First-principles data

Pb4S3Se in Fmm2, Bi substituting for Pb (next to 5 S and 1 Se), 1 in 16; DFT (PBEsol); a-axis lattice constant: 8.377 Å; b: 11.89 Å; lattice parameter c: 8.466 Å; ⟨d_NN⟩ (dopant site, 6-fold coordination): 2.887 Å; atomic volume change ΔΩ/Ω_0: -0.178 %
MgSe2 in C2/m, (010) surface, 8.9 Å film; DFT (PBEsol) (remark: doubtful: the gap is so narrow that the bands may be crossed or inverted); calculated electronic band gap: 0.09 eV
MgSn4Te5 in R-3m; HSE06 hybrid DFT; calculated electronic band gap: 0.27 eV
Si3CGe2 in Cm; HSE03; DOS within ~0.4 eV of E_F: 0.021 states/eV per atom
Ag3Cu in P4/nmm, (100) facet, 4.3 Å thick film; HSE06 hybrid DFT; DOS within ~0.2 eV of E_F: 0.230 states/eV per atom
L10 VIr in P4/mmm, Ni substituting for V, 1 in 16; r2SCAN meta-GGA (remark: doubtful); total spin moment m_s of the cell: 3.537 μB
BaCuCrAs2 in I-4m2, neutral chromium vacancy, 25 atoms per supercell, pure elements as reference; DFT (PBEsol); formation enthalpy: 0.24 eV
Ga5As3Sb2 in I-4m2, (100) facet, 8.3 Å thick film; HSE06 hybrid DFT; calculated lowest direct bandgap: 1.176 eV [experimental value: GaAs0.6Sb0.4 (alloy, F-43m): band gap 0.95 eV (298 K, E0 transition; flash-evaporated films and bulk samples, optical measurement)]
Ba2Cu2Cd2S5 in C2/m, (100) facet, 19.9 Å thick film; HISS+SOC; E_vac − E_CBM: 2.02 eV
β′-Mg9Si5, nickel substitutional on magnesium (11-fold site), 1-in-18 replacement; DFT (PBEsol); DOS within ~0.4 eV of E_F: 0.252 states/eV per atom
SrZrCu10 in Pmmm, zinc substitutional on copper (site 2 of 5), 1-in-20 replacement; DFT (PBEsol); DOS within ~0.4 eV of E_F: 0.553 states/eV per atom
CaPdF4 in I4/mcm, bismuth substitutional on calcium, 1-in-4 replacement; r²SCAN+rVV10 (remark: doubtful); energy of substitution: 5.92 eV
RuCo2CuAl4 in I4/mmm, (100) surface, 3.9 Å film; HSE03; net magnetization: 0.39 μB/atom
ZrTa5Mo6 in Immm, (001) facet, 13.6 Å thick film; HSE03; calculated electronic band gap: 0.00 eV
Pb2ClF5 in I4mm; DFT (PBEsol); ΔH_f: -1.88 eV atom⁻¹
CaS2O6 in R3, two-dimensional structure, 1L nanosheet; r2SCAN meta-GGA; ionisation energy: 8.56 eV